monoclinic C4H7LiO6 (space group P2_1/c)
functional: r²SCAN+rVV10 shifted to the HSE06 gap
n(0): 1.63
electronic dielectric constant: 2.66
real part of the complex refractive index at 589 nm: 1.66
birefringence in the long-wavelength limit: 0.385
birefringence at 589 nm: 0.430
νd: 29

cubic Ru2MnV (space group Fm-3m)
functional: r²SCAN
imaginary part of the interband dielectric function at 0.5 eV: 89
imaginary part of the interband dielectric function at 0.75 eV: 37
imaginary part of the interband dielectric function at 1 eV: 33
imaginary part of the interband dielectric function at 1.25 eV: 37
imaginary part of the interband dielectric function at 1.5 eV: 41
imaginary part of the interband dielectric function at 2 eV: 41

fcc Gd
functional: r²SCAN
reflectance at a wavelength of 450 nm: 45 %
reflectance at a wavelength of 550 nm: 47 %
reflectance at a wavelength of 633 nm: 46 %
reflectance at a wavelength of 650 nm: 46 %

rhombohedral Sn5Pt2 (space group R-3m)
functional: r²SCAN
average net Bader charge per Pt atom: -1.23 e
average net Bader charge per Sn atom: 0.49 e

Ti4Fe5Zn (space group P4/mmm)
functional: r²SCAN
DOS at the Fermi level: 0.51 per eV per atom

cubic AuAgMgSc (space group F-43m)
functional: r²SCAN
orbital-resolved DOS at EF for Sc 3d (eV⁻¹ per Sc atom): 1.16
orbital-resolved DOS at EF for Ag 4d (eV⁻¹ per Ag atom): 0.056
orbital-resolved DOS at EF for Au 5d (eV⁻¹ per Au atom): 0.074

monoclinic Ba6SbI5 (space group C2/m)
functional: r²SCAN+rVV10
orbital-resolved DOS at EF for Ba 5d (eV⁻¹ per Ba atom): 0.90
orbital-resolved DOS at EF for Sb 5s (eV⁻¹ per Sb atom): 0.006
orbital-resolved DOS at EF for Sb 5p (eV⁻¹ per Sb atom): 0.083
orbital-resolved DOS at EF for I 5p (eV⁻¹ per I atom): 0.043

monoclinic C10H12N2O5 (space group P2_1)
functional: r²SCAN+rVV10
energy above the hull (EAH): 202 meV per atom
cohesive energy: 4.86 eV per atom
calculated density: 1.71 g/cm^3